First-principles data

Ga2AlBAs4 [P3m1, #156] was studied in PET-OMAD-S (machine-learned potential), where its elastic stiffness coefficient c44 equals 36.87 GPa.